{"formula": "CaK4I6", "sg": "R-3c, rhombohedral", "xc": "r2SCAN+rVV10", "density [g/cm³]": 3.49, "energy above competing phases [meV/atom]": 14, "cohesive energy [eV/atom]": 3.06}
{"formula": "AlB31N32", "sg": "Imm2, orthorhombic", "xc": "HSE06+D3", "density [g/cm³]": 2.36, "energy above competing phases [meV/atom]": 86}